Simulation summary

| crystal | space group | method | remark | transverse elastic wave velocity in the polycrystal [km/s] | θ_D from the mean sound velocity [K] |
|---|---|---|---|---|---|
| Ta₃W | Immm | r²SCAN | - | 2.197 | 283.1 |
| Cs2NaFeBr6 | Fm-3m | PBEsol | not the ground state | 1.521 | 159.5 |
| PtGe₃SSe₃ | Cm | r²SCAN | doubtful: it relaxed to a cell whose proportions differ from the given one's by over 8% | 1.236 | 140.7 |
| MgCdHg₂Te₄ | Pmm2 | r²SCAN | - | 1.490 | 152.4 |
| La₂YBiO₄Te₂ | Amm2 | r²SCAN | - | 2.097 | 253.1 |
| LaLuP2 | Imma | MACE-MPA-0 (machine-learned potential) | - | 2.900 | 330.0 |
| Ga₂Sn₄BiAs | Aem2 | PET-OMat-S (machine-learned potential) | - | 1.807 | 187.3 |
| V₂Pd₃Pt₃ | Fmmm | r²SCAN | - | 2.654 | 360.5 |
| ScNiO₃ | R3c | r²SCAN | - | 3.789 | 584.2 |
| CdTiTeO6 | P-31c | SevenNet-l3i5 (machine-learned potential) | - | 2.700 | 384.4 |
| hexagonal Laves phase Mn₂Co₃Ge | P6₃/mmc | r²SCAN | - | 2.785 | 396.9 |
| Lu2NO | Fd-3m | SevenNet-l3i5 (machine-learned potential) | - | 2.798 | 395.1 |
| RuPt6Ni | P4/mmm | r²SCAN | - | 2.182 | 297.3 |
| Na₃LaAs₂ | P3̄m1 | PBEsol | - | 2.554 | 293.6 |
| YIn₃AlN₅ | Imm2 | HSE06 | - | 2.983 | 406.1 |
| VAg₂ | Immm | r²SCAN | not the ground state; doubtful | 2.353 | 313.9 |